First-principles data

- CaInP [P3m1]: GGA-PBEsol lowest ω$_{opt}$(Γ) (< 0 if imaginary) 135.3 cm-1, lattice thermal conductivity (κ$_{xx}$ + κ$_{yy}$ + κ$_{zz}$)/3 at 300 K 4.780 W/m-K, phonon thermal conductivity perpendicular to the c-axis at 300 K 4.995 W/m-K, κ$_{L}$ along the c axis at 300 K 4.351 W/m-K, mean phonon thermal conductivity κ$_{ph}$ at 300 K, excluding phonon-isotope scattering 4.809 W/m-K
- monoclinic Sc$_{2}$Mn$_{2}$RuSn [C2/m]: PBEsol+DMFT maximum long-time d-shell magnetic moment in the paramagnetic phase 3.066 μ_B, maximum short-time (τ = 0) d-shell moment 3.308 μ_B
- tetragonal NaZn$_{2}$GaO$_{4}$ [I$\bar{4}$2m], under biaxial strain of +2% in the (110) plane, other dimensions fixed: r²SCAN ΔE vs. the undeformed cell 7.757 meV atom⁻¹, mean in-plane normal stress in the tension-positive convention 4.903 GPa
- cubic RhIn$_{2}$ [Fm$\bar{3}$m]: GGA-PBEsol bulk elastic modulus 109 GPa
- rhombohedral AsCrF$_{6}$ [R$\bar{3}$]: PET-OMat-S (machine-learned potential) lowest ω$_{opt}$(Γ) (< 0 if imaginary) 85.01 cm-1
- orthorhombic Ga$_{2}$GeO$_{5}$ [Cmcm]: HSE calculated band gap E$_{g}$ 4.57 eV
- VPd7 [Fm-3m]: r²SCAN D(E) averaged from about 0.2 eV below to about 0.2 eV above E$_{F}$ 1.254 states/eV per atom, spin polarization P close to the Fermi level 45.13 %, maximum spin magnetic moment on a single atom 2.162 μ_B
- orthorhombic MoB$_{2}$ [Pmmn]: PET-OMAD-S (machine-learned potential) E$_{f}$ -0.38 eV/atom [experiment: MoB2 (hexagonal, P6/mmm): formation enthalpy = -96.2 kJ/mol (298 K)]
- cubic CoN [F$\bar{4}$3m]: SCAN D(E) averaged from about 0.2 eV below to about 0.2 eV above E$_{F}$ 0.725 states/eV per atom, average band velocity magnitude at E$_{F}$ 4.945 10⁵ m/s
- monoclinic GeBiTe$_{2}$Se [C2], +0.5% isotropic strain within the (001) plane: PET-OMat-S+D3(BJ) (machine-learned potential) ΔE vs. the undeformed cell 0.347 meV atom⁻¹, mean in-plane normal stress in the tension-positive convention 0.340 GPa
- orthorhombic Mg$_{3}$STe$_{2}$ [Imm2]: PET-MAD-S 1.6 (machine-learned potential) atomic volume 29.5 Å^3/atom
- rhombohedral Cd$_{3}$Mg$_{2}$S$_{3}$Se$_{2}$ [R3m]: PET-OMat-S (machine-learned potential) atomic volume 26.4 Å^3/atom
- rhombohedral InSbSe$_{2}$ [R$\bar{3}$m]: GGA-PBEsol (remark: without LO-TO splitting) highest optical phonon frequency at Γ 142 cm-1
- trigonal TiSi$_{2}$C$_{3}$ [P3m1]: GGA-PBEsol E$_{f}$ -0.14 eV/atom
- orthorhombic AlGaCO [Pmm2]: HISS ω$_{max}$(Γ) of the simulation cell 856.4 cm-1, mixing enthalpy with respect to P$\bar{4}$m2 Al$_{2}$CO and P$\bar{4}$m2 Ga$_{2}$CO -11.25 meV atom⁻¹
- trigonal Zr$_{2}$Pt$_{2}$Se$_{7}$Te [P3m1], +0.5% axial strain in the [1$\bar{1}$00] direction: r2SCAN+D3(BJ) lowest ω$_{opt}$(Γ) (< 0 if imaginary) 19.18 cm-1
- tetragonal Ca$_{3}$Ir$_{2}$Au [P4/mmm]: GGA-PBEsol (remark: doubtful) D(E) averaged from about 0.2 eV below to about 0.2 eV above E$_{F}$ 0.338 states/eV per atom
- tetragonal In$_{2}$SeBr$_{4}$ [I4/mmm]: MACE-MPA-0 (machine-learned potential) E$_{f}$ -0.59 eV/atom
- Ta2Li [P21/m], at 15 GPa: r²SCAN (remark: without LO-TO splitting) highest optical phonon frequency at Γ 521 cm-1
- tetragonal Nb$_{2}$Pb [I4/mmm]: HSE calculated band gap E$_{g}$ 0.00 eV
- trigonal MoVS$_{2}$Se$_{2}$ [P3m1], at 4 GPa: BEEF-vdW calculated band gap E$_{g}$ 0.00 eV
- TaPt4 [I4/m]: PET-OMAD-S (machine-learned potential) atomic volume 15.3 Å^3/atom
- Hf2MoN3 [Immm]: GGA-PBEsol atomic volume 10.9 Å^3/atom
- ZnHgWO4 [Cc]: HSE atomic volume 15.2 Å^3/atom
- monoclinic Cs$_{2}$Cd$_{2}$SSe$_{2}$ [C2/m], +1% isotropic strain within the (100) plane: GGA-PBEsol (remark: without LO-TO splitting) highest optical phonon frequency at Γ 333 cm-1
- monoclinic CsSnFBr$_{2}$ [P2$_{1}$/m]: GGA-PBEsol (remark: without LO-TO splitting) highest optical phonon frequency at Γ 422 cm-1
- rhombohedral ordered Mg$_{0.8}$Zn$_{0.2}$Te [R3m]: HSE atomic volume 32.8 Å^3/atom
- B2 NiAl, +2% axial strain in the [110] direction: EAM (force field) ΔE vs. the undeformed cell 2.311 meV atom⁻¹, axial stress under uniaxial loading (tensile positive) 3.334 GPa
- hexagonal MgZrAg [P6$_{3}$/mmc]: BLYP D(E) averaged from about 0.2 eV below to about 0.2 eV above E$_{F}$ 0.653 states/eV per atom
- Nb2Si3C5 [R3m]: r²SCAN atomic volume 11.9 Å^3/atom
- PbCdBr2I2 [C2/m], +1.12% shear strain between [010] and [001]: HSE06+D3 lowest ω$_{opt}$(Γ) (< 0 if imaginary) 33.36 cm-1
- B2 PdAl [Pm-3m], +1.2% biaxial strain in the (001) plane: r²SCAN (remark: doubtful: the k-mesh, or the interpolation on it, may be too coarse) ΔE vs. the undeformed cell 0.781 meV atom⁻¹, mean in-plane normal stress in the tension-positive convention 1.147 GPa